Computed values

## tristrontium tungstate (10-2) [P2_1/c, monoclinic]
r²SCAN results
E_surf: 1.03 J m⁻²

## skutterudite CeRu4P12
r²SCAN results
V/N: 15.4 Å^3/atom

## nickel digermanide [Cmce, orthorhombic], F in an interstitial position
r²SCAN results
binding energy Eb of one inserted F atom: 1.65 eV
relaxation volume Ω_rel of an interstitial fluorine atom: 12.9 Å^3
net spin moment change of the simulation cell after inserting one fluorine atom: 0.00 μB

## ordered MgSnAs0.5P1.5 (101) [C2, monoclinic]
r2SCAN+rVV10 results
E_surf: 0.90 J m⁻²

## Ba2SnS4 [P2_1/c, monoclinic]
HSE06 results
theoretical min. direct gap: 3.03 eV

## Ba3GeO5 [I4/mcm, tetragonal]
r²SCAN results
density: 6.02 g/cc
energy above the convex hull of competing phases: -9 meV atom⁻¹
atomization energy per atom: 5.42 eV per atom
experimental value: Ba3GeO5 (tetragonal): density 5.79 g/cm³

## Cu7Ag (013) [Pmmm, orthorhombic]
r²SCAN results
E_surf: 1.53 J m⁻²

## UMg2Rh5 [I4/mmm, tetragonal]
r²SCAN results
density: 10.85 g/cc
energy above the convex hull of competing phases: 0 meV atom⁻¹
atomization energy per atom: 5.12 eV per atom
DOS at EF: 0.55 per eV per atom

## Ti2AlGe3 (001) [Amm2, orthorhombic]
RPBE results
remark: on the second side of (001), next to Al, Ge and Ti
final-state energy EFS for N2 dissociation (adjacent fragments, RPBE): -0.24 eV

## ScCu3 (112) [I4/mmm, tetragonal]
r²SCAN results
vacuum work function: 3.89 eV

## pyroxene CaCoGe2O6
HSE06 results
total magnetic moment per atom: 0.00 μB per atom

## Ca6Pb5 [Ibam, orthorhombic]
r2SCAN+rVV10 results
density: 6.18 g/cc
energy above the convex hull of competing phases: 52 meV atom⁻¹
atomization energy per atom: 3.24 eV per atom
DOS at EF: 0.40 per eV per atom

## Ag3HfF7 [Cm, monoclinic], neutral Ag vacancy
r2SCAN+rVV10 results
vacancy-induced Δμ_tot: 0.99 μB

## Fe5Ga3Ge2 [C2/m, monoclinic]
r²SCAN results
G: 46 GPa
elastic modulus (E): 122 GPa

## AuGa [P2_1/m, monoclinic]
r²SCAN results
bulk modulus B0: 99 GPa

## Fe5Al6 [Immm, orthorhombic]
r²SCAN results
ΔEf: -0.20 eV per atom